Calculated properties

harmonic transition-state theory on optB88-vdW//rev-vdW-DF2 predicts that c-[C(CHC)CH(O)CCHCHCH]* + O* → c-[C(CHC)CCHCHCCH(O)]* + OH* on Ru(10-15) (remark: the same calculation in rev-vdW-DF2 missed its lab check on barriers) has a log10 of the forward reaction rate per site in s⁻¹ at unit coverages and 200 °C of -4.9, a log10 of the forward reaction rate per site in s⁻¹ at unit coverages and 300 °C of -1.8, a log10 of the forward reaction rate per site in s⁻¹ at unit coverages and 400 °C of 0.4 and a log10(k_rev/s⁻¹) at 300 °C, per site at unit coverages of 2.3. harmonic transition-state theory on r²SCAN+rVV10//rev-vdW-DF2 predicts that the reaction Mo(PhEt)* → Mo* + PhEt* on Mo(321) (PhEt: ethylbenzene) (remark: the same calculation in rev-vdW-DF2 missed its lab check on barriers; the barrier may be too low, as DFT didn't follow the whole path) has a log₁₀ of the forward rate constant kf (s⁻¹) at 200 °C of 3.2, a log₁₀ of the forward rate constant kf (s⁻¹) at 300 °C of 5.0, a log₁₀ of the forward rate constant kf (s⁻¹) at 400 °C of 6.3 and a log10(k_rev/s⁻¹) at 300 °C, per site at unit coverages of 6.4. harmonic transition-state theory on rev-vdW-DF2 predicts that RhCl(CO)2* → RhCl(CO)* + CO* on CH3/Rh(111) (CH3 precoverage = 6.0 nm⁻²) (supercell area of 1.01 nm²) (remark: this method missed its lab check on clean surfaces' barriers; the barrier may be too high, as the path starts above the reactants' lowest state; the layer rearranges into a higher form than its reference, and a lower one may exist; the search may have missed a lower arrangement of the layer; may be too fast, as any rise to the separated fragments isn't counted) has a log₁₀ of the forward rate constant kf (s⁻¹) at 200 °C of 8.7, a log₁₀ of the forward rate constant kf (s⁻¹) at 300 °C of 9.4, a log₁₀ of the forward rate constant kf (s⁻¹) at 400 °C of 9.9 and a log10 of the reactive sticking coefficient at 300 °C, neglecting site blocking by the layer of 0.0.